antipolar Pbca ZrO2 (001) slab in vacuum (6 cation layers), indexed on a 10.1 × 5.3 × 5.1 Å cell, at +1.5% biaxial strain, bare / r²SCAN+rVV10 (remark: not checked against measurements) / mean bond length of O bound to 2 cations (at the surface) 1.97 Å / mean Bader charge of O bound to 2 cations (at the surface) -1.23 e / mean bond length of O bound to 3 cations (at the surface) 2.14 Å / mean Bader charge of O bound to 3 cations (at the surface) -1.35 e / mean bond length of O bound to 4 cations (at the surface) 2.26 Å / mean Bader charge of O bound to 4 cations (at the surface) -1.39 e
a free-standing (001) film of 4 cation layers cut from polar orthorhombic (Pca21) Hf0.5Zr0.5O2, polar axis c, Hf and Zr in alternate planes, bare, faces named by its polarization as cut / r²SCAN+rVV10 (remark: not checked against measurements; the film left that phase as it relaxed, and what it became depends on the search) / mean bond length of O bound to 2 cations (at the polarization's negative face) 2.03 Å / mean Bader charge of O bound to 2 cations (at the polarization's negative face) -1.28 e / mean bond length of O bound to 3 cations (at the polarization's negative face) 2.06 Å / mean Bader charge of O bound to 3 cations (at the polarization's negative face) -1.28 e / mean bond length of O bound to 4 cations (at the polarization's negative face) 2.24 Å / mean Bader charge of O bound to 4 cations (at the polarization's negative face) -1.37 e
free-standing HfO2 slab (parent phase: monoclinic P21/c, orientation: (001), cation layers: 6), with 3 H2O taken up on each face per 26 Å² cell / r²SCAN+rVV10 (remark: not checked against measurements) / mean bond length of O bound to 2 cations (at the surface) 2.03 Å / mean Bader charge of O bound to 2 cations (at the surface) -1.28 e / mean bond length of O bound to 3 cations (at the surface) 2.09 Å / mean Bader charge of O bound to 3 cations (at the surface) -1.31 e / mean bond length of OH bound to 2 cations (at the surface) 2.16 Å / mean Bader charge of OH bound to 2 cations (at the surface) -0.69 e